First-principles data

Ag2Cu3Al5(010) (space group C2/m, no. 12) (6.2-Å-thick slab) was studied in PBEsol, where its surface formation energy equals 1.29 J/m^2.
Within r2SCAN, δ-Pd2Al3(0001) (space group P-3m1, no. 164) (20.9-Å-thick slab) (remark: doubtful: it includes the strain energy of another functional's geometry) is found to have a surface formation energy of 1.58 J/m^2.
Within PBEsol+D3(BJ), the (100) surface of Hg2MgSeTe2 (space group I-4m2) (6.9 Å film) (remark: doubtful: it includes the strain energy of another functional's geometry) is found to have a surface formation energy of 0.43 J/m^2.
Within LDA, Ga3AsSb2(100) (space group I-4m2, no. 119) (6.3-Å-thick slab) is found to have a surface formation energy of 0.71 J/m^2.
GaAlN2(100) (space group Pmn21, no. 31) (4.8-Å-thick slab) was studied in PET-OMAD-S+D3(BJ) (machine-learned potential), where its surface formation energy equals 2.58 J/m^2.
Within PET-MAD-S 1.6 (machine-learned potential), the (0001) surface of HfZr3 (space group P63/mmc) (5.1 Å film) is found to have a surface formation energy of 1.70 J/m^2.
NiFe(11-20) (space group P-6m2, no. 187) (8.8-Å-thick slab) was studied in vdW-DF-cx (remark: doubtful: it includes the strain energy of another functional's geometry), where its surface formation energy equals 3.00 J/m^2.
Within PBEsol, InAl4P3As2(100) (space group Imm2, no. 44) (8.0-Å-thick slab) is found to have a surface formation energy of 0.82 J/m^2.
MoCrSi2(001) (space group P21, no. 4) (9.4-Å-thick slab) was studied in LDA (remark: doubtful: it includes the strain energy of another functional's geometry), where its surface formation energy equals 2.66 J/m^2.
Within MACE-MPA-0 (machine-learned potential), the (11-20) surface of ScCdInO4 (space group R3m) (5.2 Å film) is found to have a surface formation energy of 0.99 J/m^2.
InGaAlP3(010) (space group Imm2, no. 44) (4.0-Å-thick slab) was studied in BLYP+D3 (remark: doubtful: it includes the strain energy of another functional's geometry), where its surface formation energy equals 0.81 J/m^2.
Within WC, MnCuCdAl(110) (space group P4mm, no. 99) (8.0-Å-thick slab) (remark: doubtful: it includes the strain energy of another functional's geometry) is found to have a surface formation energy of 1.45 J/m^2.
Within PET-MAD-S 1.6+D3(BJ) (machine-learned potential), InGaP2(11-20) (space group P3m1, no. 156) (4.0-Å-thick slab) is found to have a surface formation energy of 0.70 J/m^2.
Within PBEsol, the (11-20) surface of Al2CTe (space group R3m) (12.7 Å film) is found to have a surface formation energy of 0.42 J/m^2.
Within PBEsol, CoPdNi(11-20) (space group P3m1, no. 156) (3.9-Å-thick slab) is found to have a surface formation energy of 2.25 J/m^2.
The (010) surface of NiNbO4 (space group P2/c) (10.9 Å film) was studied in r2SCAN, where its surface formation energy equals 1.27 J/m^2.